Calculated properties

Calculations on the Au_Mg defect in MgAl2GeO6 (C2/c) (substituted fraction x = 1/4) with HSE06 yield a lattice constant a of 8.766 Å, a lattice constant b of 10.43 Å, a lattice constant c of 5.584 Å, a mean distance from the doped site to its 6 nearest neighbours of 2.422 Å and a change in volume per atom of 2.410 %.

With r2SCAN, we obtain for the Be_Al defect in Pt3Al (Pm-3m) (substituted fraction x = 1/8) a lattice constant a of 3.880 Å, a mean distance from the doped site to its 12 nearest neighbours of 2.726 Å and a change in volume per atom of -0.684 %.

With r2SCAN+rVV10, we obtain for the I_Te defect in SnMoSe3Te (P3m1) (substituted fraction x = 1/4) a lattice constant a of 3.615 Å, a lattice constant c of 12.94 Å, a mean distance from the doped site to its 3 nearest neighbours of 2.768 Å and a change in volume per atom of 0.515 %.

With HSE06, we obtain for the Cs_Rb defect in RbNbCl6 (R-3m) (Cs doping level: 12.5%) a lattice constant a of 10.00 Å, a lattice constant c of 8.796 Å, a mean distance from the doped site to its 12 nearest neighbours of 3.772 Å and a change in volume per atom of 0.357 %.

With r2SCAN, we obtain for Ge substituting for Sn (6-fold site) in CaSn2O4 (Imma) (1 in 8) a lattice constant a of 6.145 Å, a lattice constant b of 7.532 Å, a lattice constant c of 9.055 Å, a mean distance from the doped site to its 6 nearest neighbours of 1.939 Å and a change in volume per atom of -2.672 %.

Calculations on the Co_Cu defect in Ti3CuAl2 (P2/m) (substituted fraction x = 1/4) with r2SCAN yield a lattice constant a of 4.832 Å, a lattice constant b of 5.513 Å, a lattice constant c of 6.861 Å, a mean distance from the doped site to its 12 nearest neighbours of 2.737 Å and a change in volume per atom of -0.814 %.

With r2SCAN, we obtain for VGa2Al8 (P-1) a lattice constant a of 3.817 Å, a lattice constant b of 6.516 Å and a lattice constant c of 7.347 Å.

Calculations on Sr2LaCu9 (C2/m) with r2SCAN yield a lattice constant a of 9.181 Å, a lattice constant b of 5.301 Å and a lattice constant c of 9.035 Å.